Computed values

Within transition-state theory on rev-vdW-DF2//r2SCAN+rVV10, the reaction H2Se(g) → SeH* + H* (dissociative adsorption) at the two atoms of one dimer (bare Si and bare Si) on otherwise Cl-covered Si(001)-2×1 (2.36 nm² cell) (remark: r2SCAN+rVV10 missed its lab check on barriers) is found to have a log₁₀ of the first-order rate constant for reaction from the adsorbed state, in s⁻¹, at 400 °C of 11.8, a log₁₀ of the first-order rate constant for reaction from the adsorbed state, in s⁻¹, at 600 °C of 11.9, a log₁₀ of the first-order rate constant for reaction from the adsorbed state, in s⁻¹, at 800 °C of 12.1 and a log₁₀ of the first-order rate constant for reaction from the adsorbed state, in s⁻¹, at 1000 °C of 12.2.
Within transition-state theory on HSE06-D3(BJ)//r2SCAN+rVV10, the etch step (*O)3Si(OH) + H2O(g) + H2O(g) → (*O)2Si(OH)2 + *OH + H2O(g) (H2O breaking the Si-O back bond, with a second H2O as the proton's relay) on OH-terminated a-SiO2, 4.1 OH/nm² (initial d(Si–O) = 1.59, 1.61, 1.64, 1.65 Å at one Si site, 1.45 nm² supercell) (remark: r2SCAN+rVV10 missed its lab check on barriers; a higher saddle may lie on the way; one patch of a glass that a learned potential made; one site of one small amorphous model; the surface is metastable, as it has a lower form) is found to have a log10 of the first-order rate constant in s⁻¹ for reaction of the adsorbed reactant at 25 °C of -12.2, a log10 of the first-order rate constant in s⁻¹ for reaction of the adsorbed reactant at 250 °C of -2.2 and a log10 of the first-order rate constant in s⁻¹ for reaction of the adsorbed reactant at 600 °C of 3.1.
Within transition-state theory on RPBE//r2SCAN+rVV10, the reaction Si2H5* → SiH(SiH3)* + H* (decomposition of an adsorbed fragment; the group's H moves to a surface Si atom that is three or more bonds from its site, and its Si atom bonds to a surface Si atom that is bonded to its site) at the two atoms of one dimer (Si-Si2H5 and Si-H) on otherwise adsorbate-free Si0.5Ge0.5(001) 2×1 surface, epitaxially strained to Si (−2.0%) (cell cross-section 2.36 nm² parallel to the surface) (remark: r2SCAN+rVV10 missed its lab check on barriers; a lower path may exist; a spin crossing wasn't calculated; a structure isn't fully relaxed; one random arrangement of the alloy) is found to have a base-10 logarithm of the barrier-crossing rate constant in s⁻¹ at 400 °C of 4.4, a base-10 logarithm of the barrier-crossing rate constant in s⁻¹ at 600 °C of 6.3, a base-10 logarithm of the barrier-crossing rate constant in s⁻¹ at 800 °C of 7.5 and a base-10 logarithm of the barrier-crossing rate constant in s⁻¹ at 1000 °C of 8.4.